r²SCAN+rVV10 predicts that a surface Si atom (bonded to 4 Ni, and to O of the adsorbate; level with the adsorbate-free surface's top heavy atom) beside reacted N2O (split into N2 (on Ni) and O (on Si)) on bare NiSi(010), in the setting Pnma, whose b is the shortest axis (coverage 0.89 per nm²) (remark: the thin slab distorts; the surface is metastable, as it has a lower form; other products may be lower) has a shortest bond length Si-Ni of 2.29 Å, a longest bond length Si-Ni of 2.53 Å and a bond length Si-O (to the adsorbate) of 1.70 Å.